Q: What does r2SCAN give for Ga6Sb4O15 (P63mc)?
A: The net magnetization is 0.0 μB/atom.